DFT-HSE06 gives the (10-10) surface of potassium gold phosphide K₅AuP₂ [P6₃/mmc] (half a plane of K termination above K₃AuP₂, from the bulk band edges) an electron affinity of 0.75 eV.
DFT-r2SCAN gives the (101) surface of CaB2C2 [I4/mcm] (ending in B over C, from the bulk band edges) an ionization energy of 4.41 eV.
r2SCAN+rVV10 with HSE06 band edges gives Te vacancy in Cd3BeTe4 [P-43m] a transition level above valence band (+2/0) of 0.54 eV, a transition level below conduction band (+2/0) of 1.55 eV, a transition level above valence band (0/-2) of 1.74 eV and a transition level below conduction band (0/-2) of 0.36 eV.
DFT-r2SCAN gives La on Zr's site next to interstitial F in monoclinic ZrO2 [P21/c] (remark: the host may rearrange around La_Zr–F_i(0)) a metastable transition level above valence band (0/-1) of 1.46 eV.
DFT-HSE06 gives a beta-K2SO4-type rubidium tetrabromozincate(010) slab (Br termination above Rb₂ZnBr₂, from the bulk band edges) an ionization energy of 7.37 eV.
DFT-HSE06 gives Pb2Ti3O8 [C2/m] a theoretical layer band gap of 3.98 eV.
DFT-r2SCAN predicts that the (110) surface of tungsten silicide W₃Si₄ [I4/mmm] (W₃Si₄ termination above W₃Si₄) has a tensile surface stress averaged over directions of 3.5 N/m.
r2SCAN with HSE06 band edges predicts that a Mg-on-Y substitution (Mg(Y)) in yttrium scandium oxide Y₃ScO₆ [Ia-3] (defect formation energy minimized over growth conditions) (remark: further charges may be stable) has a formation energy with Fermi level at valence band top (charge +1) of 1.27 eV, a formation energy with Fermi level at valence band top (charge 0) of 2.18 eV and a formation energy with Fermi level at valence band top (charge -1) of 3.35 eV.
DFT-HSE06 gives the (100) surface of strontium copper oxide SrCu₂O₂ [I4₁/amd] (half a plane of Cu termination above SrCuO₂, from the bulk band edges) an electron affinity of 1.22 eV.
r2SCAN+rVV10 predicts that the Ba-Mg-Rh compound Ba₂MgRh [R3m] has an exfoliation energy of 29.4 meV/Å², an exfoliation energy of 134 meV/atom, a layer states at Fermi level of 0.67 per eV per atom, a layer work function of 2.71 eV and a layer thickness between outermost nuclei of 4.26 Å.
DFT-r2SCAN predicts that a neutral Rb vacancy in RbZnBe3F9 [P-6c2] (Rb-rich) has a formation energy of 7.40 eV.
r2SCAN with HSE06 band edges predicts that Sn on Mg's site in Cu2MgSnSe4 [I-4] (in the growth that favours it most) (remark: further charges may be stable) has a formation energy with Fermi level at valence band top (charge +2) of -0.34 eV, a formation energy with Fermi level at valence band top (charge +1) of 0.25 eV and a formation energy with Fermi level at valence band top (charge 0) of 1.11 eV.
DD-RSH-CAM gives a Cl-on-S substitution (Cl(S)) in AuAsS [Pca2₁] a transition level above valence band (+1/-1) of 0.48 eV and a transition level below conduction band (+1/-1) of 0.27 eV.
DFT-r2SCAN predicts that a neutral B monovacancy (V(B)) in cubic scandium dodecaboride (B-rich limit) has a formation energy of 2.84 eV.
r2SCAN+rVV10 with HSE06 band edges predicts that a Fe-on-Cd substitution (Fe(Cd)) in ordered Hg₀.₂₅Cd₀.₇₅Te [I-42m] (site 2b, x/a = 0, y/b = 0, z/c = 0.5) has a transition level above valence band (+1/0) of 0.34 eV and a transition level below conduction band (+1/0) of 0.81 eV.
r2SCAN+rVV10 with HSE06 band edges gives a Cl-on-S substitution (Cl(S)) in lithium thallium sulfide LiTlS [P4/nmm] (defect formation energy minimized over growth conditions) a formation energy with Fermi level at valence band top (charge +1) of -0.90 eV and a formation energy with Fermi level at valence band top (charge 0) of 0.60 eV.
r2SCAN+rVV10 gives a neutral S monovacancy (V(S)) in ordered MoSe₁.₅S₀.₅ [P-6m2] (S-rich limit) a unrelaxed formation energy of 3.58 eV and a change of net moment of 0.0 μB.
DFT-r2SCAN predicts that a small hole polaron in orthorhombic aluminum molybdate has a trapping energy of 0.45 eV, a level above valence band of 1.34 eV, a distortion energy of 0.89 eV and a hopping barrier of 0.21 eV.
r2SCAN+rVV10 with HSE06 band edges predicts that an O monovacancy (V(O)) in TeOF₂ [P2₁] (2a site (0.2, 0.54, 0.94), most favorable growth conditions for the defect) (remark: further charges may be stable) has a formation energy with Fermi level in mid gap of 0.97 eV.
DFT-HSE06 predicts that an Ag₂SiS₃(010) slab [P2₁/c] (Ag termination above S, half a plane of S, S, Si and Ag, from the bulk band edges) has an ionization energy of 6.34 eV.
r2SCAN with HSE06 band edges predicts that a La-on-Ca substitution (La(Ca)) in calcium magnesium oxide Ca₂MgO₃ [P-3m1] (defect formation energy minimized over growth conditions) (remark: further charges may be stable) has a formation energy with Fermi level at valence band top (charge +1) of -3.20 eV.
r2SCAN+rVV10 gives a C₆H₆CdN₈O₄(001) slab [C2/c] (O (out of CO₂N₂) termination above CON₂ (out of CO₂N₂), H, CNH, NH, CdC₂, NH, CNH, H and CO₂N₂, from the bulk band edges) an electron affinity of 3.32 eV.
DFT-HSE06 predicts that a Zn monovacancy (V(Zn)) in cadmium zinc sulfide Cd₂ZnS₃ [Imm2] has a transition level above valence band (+2/0) of 0.79 eV, a transition level below conduction band (+2/0) of 1.57 eV, a transition level above valence band (0/-2) of 1.03 eV and a transition level below conduction band (0/-2) of 1.33 eV.
DFT-r2SCAN predicts that the (001) surface of BaMn2As2 [I4/mmm] (ending in half a plane of Ba over As, from the bulk band edges) (remark: The ionisation energy lies outside the usual range, so it may be wrong) has an electron affinity of 0.78 eV.